Computed values

When a regular Si-N bond near the interface of Si3N4 on Si(001) (0.5 Å into the Si from interface 1, total charge 0, reaction: Si-N + H2O → Si-OH + H-N) is calculated with r2SCAN + transition-state theory with a kT/h prefactor (remark: one path at one site in one model; not checked against measurements), the log10 k_−1 (k_−1 in s⁻¹, reverse step, ZPE-corrected) at 125 °C is 4.7 and the log10 k_−1 (k_−1 in s⁻¹, reverse step, ZPE-corrected) at 400 °C is 8.3.

We ran PBEsol + dilute-defect thermodynamics on orthorhombic TiSi2 (#70) (0.2 at.% excess Ti, axis setting a < b < c) (remark: the same calculation in r2SCAN missed its lab check on diffusion in compounds; a lower path may exist) and found that its effective Ea of diffusion by the divacancy mechanism at 300 °C, b direction, sum of formation and migration energies is 7.03 eV.

When a free-standing cubic (P-43m) HfO2(111) slab with 5 cation layers (at +3% biaxial strain, bare, held to its symmetry) is calculated with r2SCAN+rVV10 (remark: this method missed its lab check; keeps its phase only while its symmetry is held), the cation layer 1–2 spacing change vs. bulk (layer 1 at the positive polar face) is -1.4 %, the cation layer 2–3 spacing change vs. bulk (layer 1 at the positive polar face) is 0.1 %, the cation layer 3–4 spacing change vs. bulk (layer 1 at the positive polar face) is 0.0 % and the cation layer 4–5 spacing change vs. bulk (layer 1 at the positive polar face) is -1.5 %.

We ran r2SCAN+rVV10 on SiF4 on NH-terminated TiN(111), with 1 ML NH in the next-layer N sites (associative (non-dissociative) adsorption at 1.08 nm⁻²) (remark: an idealized termination) and found that its shortest nonbonded Si···H distance between adsorbate Si and surface H is 3.06 Å and its largest Δd(Si-F) on adsorption is 0.002 Å.

When nitrogen incorporated in place of oxygen in an amorphous In-Ga-O network (In-to-Ga ratio of 1 to 2) (O site originally coordinated by three Ga at 1.88, 1.91 and 1.95 Å, Fermi level at the CBM, relative to ½N2 and ½O2) is calculated with HISS (remark: a learned potential made the glass; not checked against measurements, and a related check on crystals missed; one site in one model), the defect formation energy, q = +1 is 6.27 eV and the defect formation energy, q = -1 is 3.08 eV.

When the aqueous reaction SiHF(SiH3)2 + H2O → SiHF(OH)(SiH3) + SiH4 (undissociated molecules at 1 mol/L in pure water, no explicit solvent) is calculated with PBE0-D3(BJ)/SMD//B3LYP-D4 (remark: checked against only a few measurements), the reaction Gibbs energy ΔrG at 25 °C is -91.4 kJ/mol.

We ran PBEsol ΔSCF on r2SCAN+rVV10 geometries on a Ta atom (in C8H24N4Ta; bonded to 4 N, and to 2 O of the surface) of reacted Ta(NMe2)5 (split into C8H24N4Ta (on Mo and O) and C2H6N (on Mo)) on Mo(110)-(2×1) with 0.5 ML of O in threefold hollow sites (surface concentration Γ = 0.89 nm⁻²) (remark: its lab check passed, but had no case like this; its calibration, in a metal, may not carry over; other products may be lower; less sure for a transition metal in a compound) and found that its EB(Ta 4f7/2) (EF = 0, calibrated to one experimental line) is 24.80 eV.

We ran HSE06 on r2SCAN geometries on a Zn atom (bonded to 5 O; 3.68 Å from the defect) at an O vacancy (charge +2; the missing O was bonded to 2 In and 2 Ga; nearest metals Ga at 2.2 Å, In at 2.3 Å, Ga at 2.3 Å, In at 2.7 Å and Zn at 3.0 Å) in amorphous InGaZnO4 (remark: such values missed their lab check; a learned potential made the glass; includes a lasting rearrangement of the glass) and found that its ⁶⁷Zn NQCC (C_Q) is 21.3 MHz.

When gaseous ReO2Cl (name: chlorodioxorhenium) is calculated with ωB97M-V//ωB97X-D3(BJ), the spin degeneracy of the electronic ground state is 1.

When the reaction SiH2Cl2(g) → SiHCl2* + H* (dissociative adsorption; SiHCl2 goes to the Ge atom and H to the Si atom) at the two atoms of one dimer (bare Si and bare Ge) on clean Si(001)-2×1 (2.36 nm² cell) is calculated with r2SCAN+rVV10 (remark: this method missed its lab check on barriers), the barrier height referenced to the adsorbed state is 0.34 eV, the ETS relative to separated reactants is -0.17 eV, the reverse activation barrier Ea(rev) is 1.90 eV and the effective energy barrier (largest climb from any state to any later state on the path) is 0.34 eV.

When wurtzite-structure GaN with 33.3% of its cation sites occupied by Sc ((0001) film, biaxial strain ε = +3%, one quasi-random cation arrangement in a Ga32Sc16N48 cell) is calculated with r2SCAN+rVV10 (remark: this method missed its lab check), the εxx^∞ (x ⊥ c) is 5.93 and the εzz^∞ (z ∥ c) is 6.07.

We ran scalar-relativistic r2SCAN on an isolated pair of neutral Zn and Sn atoms (lowest electronic state found, spin-unrestricted) and found that its spin-squared expectation value ⟨S²⟩ at 0.7 Å is 0.00, its spin-squared expectation value ⟨S²⟩ at 0.8 Å is 0.00, its spin-squared expectation value ⟨S²⟩ at 0.9 Å is 0.00, its spin-squared expectation value ⟨S²⟩ at 1 Å is 2.01, its spin-squared expectation value ⟨S²⟩ at 1.1 Å is 2.01 and its spin-squared expectation value ⟨S²⟩ at 1.2 Å is 2.01.

When the product complex for the gas-phase ligand-exchange reaction Si(CH3)4 + AlH3 → SiH(CH3)3 + AlH2(CH3) (spin-zero state) is calculated with ωB97X-D3(BJ), the entropy difference ΔS vs. free reactants (298 K, 1 bar) is -103.8 J/(mol K), the r(Si–Al) for the extra bond linking the two reactants is 3.07 Å, the Mayer bond order of the additional Si–Al bond between the two reactants is 0.15 and the Hirshfeld group charge Q of the atoms originating from the first reactant is 0.05 e.

When aqueous-phase scission of the silicon–nitrogen bond in Si(CH2SiH3)(OH)2-NHSiH3 (a molecular model for SiCN) by the F⁻ ion (plus 3 explicit H2O, etchant conc. 1 M, proceeding associatively) is calculated with ωB97M-V/SMD//B3LYP-D4 (remark: this method missed its lab check), the G_rel of the reactant complex (RC) at 25 °C, with the infinitely separated reactants set to zero is 21.9 kJ/mol, the activation free energy from the separated reactants to the first transition state (Si–F bond formation) at 25 °C is 47.1 kJ/mol, the relative free energy ΔG of the adduct IM1 at 25 °C (separated reactants taken as zero) is 40.5 kJ/mol, the Gibbs free energy of the second transition state (H transfer) relative to the separated reactants at 25 °C is 80.5 kJ/mol, the G_rel of intermediate 2 (adduct, 25 °C, reference: reactants at infinite separation) is 66.1 kJ/mol and the relative Gibbs energy of the post-reaction complex (25 °C, separated reactants as zero) is 7.0 kJ/mol.

When the etch reaction 1/2 In2O3(s) + 3 iPrOH(g) → In(OiPr)3(g) + 1.5 H2O(g) of solid In2O3 (Ia-3) is calculated with RPBE//r2SCAN+rVV10 (remark: only r2SCAN+rVV10 has a lab check's verdict), the energy change of the overall reaction per etched atom is 1.64 eV.

We ran ωB97M-V/SMD//B3LYP-D4 on the third transition state in the aqueous cleavage of the Si-O bond of SiF3-OAs(OH)2 (a cluster model of arsenic-doped oxide) by acid hydrolysis with H3O⁺ (3 further explicit waters, etchant at 1 mol/L, associative path; at this point: H transfer) and found that its Si-O Wiberg bond order (bond to the leaving group) is 0.51, its intrinsic atomic orbital (IAO) charge on the Si center is 2.02 e and its IAO charge on the leaving O is -0.86 e.